Computed values

compound, space group, case, method, result
L12 TaCo3, Pm-3m, "(111) plane strained biaxially by +3%, remaining dimensions unchanged", GGA-PBEsol, ⟨d_NN⟩ 2.562 angstrom; minimum first-shell distance around Co 2.562 angstrom; longest center-to-vertex distance in the Co coordination polyhedron 2.613 angstrom
Ga3P2As, Cc, keeping the In3P2As lattice, GGA-PBEsol, ⟨d_NN⟩ 2.551 angstrom; Ga-site bond length averaged over the 4 nearest neighbours 2.576 angstrom
ScN, Fm-3m, on the lattice of TiN, GGA-PBEsol, ⟨d_NN⟩ 2.102 angstrom; Sc-site bond length averaged over the 6 nearest neighbours 2.102 angstrom
RuCoNi2Al4 intermetallic, R-3m, "(0001) plane strained biaxially by +1.6%, remaining dimensions unchanged", GGA-PBE, ⟨d_NN⟩ 2.504 angstrom; minimum first-shell distance around Ru 2.570 angstrom; longest center-to-vertex distance in the Ru coordination polyhedron 2.573 angstrom
RbBa4Sb3O, I4/mcm, "(001) plane strained biaxially by +2%, remaining dimensions unchanged", GGA-PBE, ⟨d_NN⟩ 2.909 angstrom; minimum first-shell distance around O 2.550 angstrom; longest center-to-vertex distance in the O coordination polyhedron 2.550 angstrom
mercury barium copper oxide (HgBa2CuO4), P4/mmm, "(001) plane strained biaxially by +3%, remaining dimensions unchanged", LDA, ⟨d_NN⟩ 2.142 angstrom; minimum first-shell distance around O 1.958 angstrom; longest center-to-vertex distance in the O coordination polyhedron 1.962 angstrom
ordered Al0.5In1.5SbBi, Fmm2, "uniaxial [010] strain of +2%, laterally clamped", GGA-PBE, ⟨d_NN⟩ 2.960 angstrom; minimum first-shell distance around Al 2.848 angstrom; longest center-to-vertex distance in the Al coordination polyhedron 2.955 angstrom
tungsten chromium oxide (WCrO6), -, 2D slab, GGA-PBEsol, ⟨d_NN⟩ 1.718 angstrom; thickness t measured between outermost atomic centres 6.087 angstrom; lattice parameter a 3.581 angstrom; lattice parameter b 3.837 angstrom; Cr-site bond length averaged over the 5 nearest neighbours 1.834 angstrom
Mo6GaAs, Pm-3, "+2% biaxial strain in the (001) plane, other dimensions held", GGA-PBE, ⟨d_NN⟩ 2.579 angstrom; minimum first-shell distance around Mo 2.479 angstrom; longest center-to-vertex distance in the Mo coordination polyhedron 3.089 angstrom
TaSe2 (tantalum diselenide), P6_3/mmc, keeping the TaS2 lattice, PBE+D3(BJ), ⟨d_NN⟩ 2.553 angstrom; Se-site bond length averaged over the 3 nearest neighbours 2.553 angstrom
CdCr2Se4, Fd-3m, on the lattice of CuCr2Se4, GGA-PBE, ⟨d_NN⟩ 2.467 angstrom; Cd-site bond length averaged over the 4 nearest neighbours 2.508 angstrom
Ga2GeSiO7, Cm, keeping the In2GeSiO7 lattice, GGA-PBEsol, ⟨d_NN⟩ 1.776 angstrom; Ga-site bond length averaged over the 6 nearest neighbours 2.140 angstrom